Ra3P2S8 (P-3m1) / r2SCAN+rVV10 shifted to the HSE06 gap / RI (long-wavelength limit) 2.19 / ion-clamped dielectric constant 4.80 / n(589 nm) 2.27 / optical birefringence (λ → ∞) 0.042 / birefringence at 589 nm 0.046 / Abbe number (νd) 22
KTl2V3F12 (R-3m) / r2SCAN+U / mean atomic volume 15.8 Å^3/atom
KNiPuSe3 (P21/m) / r2SCAN+rVV10 / mean atomic volume 27.3 Å^3/atom
H1 O3 P1 (No. 14) / r2SCAN+rVV10 shifted to the HSE06 gap / RI (long-wavelength limit) 1.55 / ion-clamped dielectric constant 2.40 / n(589 nm) 1.56 / optical birefringence (λ → ∞) 0.039 / birefringence at 589 nm 0.040 / Abbe number (νd) 87
Ge1 K1 Pu1 Se4 (No. 4) / r2SCAN+rVV10 / average volume of potassium atoms by Bader partitioning 22.1 Å^3 / average volume of plutonium atoms by Bader partitioning 21.7 Å^3 / average volume of germanium atoms by Bader partitioning 14.6 Å^3 / average volume of selenium atoms by Bader partitioning 35.6 Å^3
C14H8Mn2MoN12 (No. 2) / r2SCAN+rVV10 shifted to the HSE06 gap / RI (long-wavelength limit) 1.78 / ion-clamped dielectric constant 3.16 / n(589 nm) 1.82 / optical birefringence (λ → ∞) 0.129 / birefringence at 589 nm 0.136 / Abbe number (νd) 25
cesium potassium thallium chloride Cs2KTlCl6 (No. 225) / r2SCAN+rVV10 / avg. Bader charge (Cs) 0.90 e / avg. Bader charge (K) 0.84 e / avg. Bader charge (Tl) 1.43 e / avg. Bader charge (Cl) -0.68 e
Au4GaAl (P4/mmm) / r2SCAN / mean atomic volume 16.8 Å^3/atom